First-principles data

* Re$_2$Fe (I4/mmm): r2SCAN ρ$_{calc}$ 17.16 g/cc, E$_{compound}$ − E$_{competing}$ phases 58 meV per atom, cohesive energy E$_c$ 6.42 eV per atom, D(E$_F$) 0.70 per eV per atom
* Mg$_{11}$Zn$_4$TiS$_{16}$ (I4/mmm): r2SCAN ρ$_{calc}$ 3.27 g/cc, E$_{compound}$ − E$_{competing}$ phases 103 meV per atom, cohesive energy E$_c$ 3.79 eV per atom, D(E$_F$) 0.14 per eV per atom
* NiPt$_3$Al$_6$ (P$\bar{3}$m1): r2SCAN ρ$_{calc}$ 8.68 g/cc, E$_{compound}$ − E$_{competing}$ phases 18 meV per atom, cohesive energy E$_c$ 5.28 eV per atom, D(E$_F$) 0.16 per eV per atom
* CsVN2 (Fd-3m): r2SCAN+rVV10 ρ$_{calc}$ 4.93 g/cc, E$_{compound}$ − E$_{competing}$ phases -195 meV per atom, cohesive energy E$_c$ 4.84 eV per atom